DFT results

We ran r2SCAN meta-GGA on the junction of two (0001)-oriented hexagonal close-packed ruthenium crystals separated by 4 atomic planes of (001)-oriented TaC in the sodium chloride structure (stack listed bottom to top, 5:3:5 surface unit cells, maximum strain 2.5%, twist between close-packed rows of successive crystals 14° then 14°) (remark: an idealized interface; a lower structure may exist) and found that its net charge per unit area of the bottom Ru from Bader analysis is -1.0 e/nm², its electrons lost per unit area by the TaC (Bader analysis, negative if gained) is 2.0 e/nm² and its top Ru net Bader charge per unit interface area is -1.0 e/nm².